DFT results

Cs2NiAl4Si2 [I4/mmm] by r2SCAN+rVV10 → computed energy gap 0.00 eV
Ca2PbSnSi2O10 [P21/c] by DFT (r2SCAN) → computed energy gap 3.09 eV
RbSbO3 [Pn-3], non-spin-polarized by r2SCAN+rVV10 → computed energy gap 2.65 eV
PdPt3As5P3 [R3] by hybrid DFT (HSE06) → computed energy gap 0.39 eV
GdCuO2 [R-3m] by hybrid DFT (HSE06) → computed energy gap 3.91 eV
GaSb3S6 [P2_1/m] by G0W0 with spin-orbit coupling → computed energy gap 1.89 eV
In2Si2O7 (indium disilicate) [P2_1/c] by hybrid DFT (HSE06) → computed energy gap 4.68 eV
BiIrMo3O12 [P2_1/c] by hybrid DFT (HSE06) → computed energy gap 2.86 eV
LiAc2AgO4 [P4/mmm] by DD-r2SCANH with spin-orbit coupling → computed energy gap 2.60 eV
PbLaMgTaO6 [R3] by DD-r2SCANH with spin-orbit coupling → computed energy gap 5.12 eV
Ga4O5F2 [C2/m] by G0W0 with spin-orbit coupling → computed energy gap 5.23 eV
Na2BaLa2Ti4O13 [I4/mmm] by hybrid DFT (HSE06) → computed energy gap 3.44 eV
Lu2ZnSe4 [Pnma] by hybrid DFT (HSE06) → computed energy gap 2.67 eV
Si3C [I-42d] by HSE06+D3 → computed energy gap 1.25 eV
Gd8Hf8O27 [P-4m2] by hybrid DFT (HSE06) → computed energy gap 1.50 eV
In7SnCAs7S32 [P1] by hybrid DFT (HSE06) → computed energy gap 2.56 eV
Y2NF [R-3m] by DFT (r2SCAN) → computed energy gap 0.00 eV
Ca3MgHfSi3O12 [Ia-3] by hybrid DFT (HSE06) → computed energy gap 5.96 eV
HgInPSe [Pmn2_1] by hybrid DFT (HSE06) → computed energy gap 0.66 eV
ordered W0.75Mo0.25Se2 [P-6m2] by HSE06 with spin-orbit coupling → computed energy gap 1.34 eV
Li3PaSe4 [P2/c] by hybrid DFT (HSE06) → computed energy gap 2.26 eV
L11 PtAg by DFT (r2SCAN) → computed energy gap 0.00 eV
Sm3Ru2GaGe2 [Cmcm] by DFT (r2SCAN) (remark: 4f levels left out) → computed energy gap 0.00 eV
Ta16Ni47 [I4/mmm], non-spin-polarized by DFT (r2SCAN) → computed energy gap 0.00 eV